According to DFT (r2SCAN), GdY3Sc4O12 (space group Pm) has a volume of 12.3 Å³/atom.
At the r2SCAN+D3(BJ) level, C7H10O5 (space group P1) (at 3 GPa) shows a lowest zone-center optical phonon frequency (negative if imaginary) of 99.06 cm^-1.
According to DFT-PBEsol, In2AsP (space group P4/mmm) (+0.75% shear strain between [001] and [110]) (remark: doubtful: the k-mesh, or the interpolation on it, may be too coarse) has a strain-induced change in total energy of 0.027 meV/atom and a shear stress σs of 0.136 GPa.
According to vdW-DF-cx+U, BiNi2GaO6 (space group R3) (remark: doubtful: the run may have ended in a false, metastable or unconverged electronic or spin state) has a magnetic moment of 0.18 μB/atom.